DFT results

crystal; symmetry; method; undoped Seebeck coefficient with scattering by density of states (900 K) [μV/K]
MgHgCd2Se4; I-42m; HSE06 + spin-orbit coupling; -828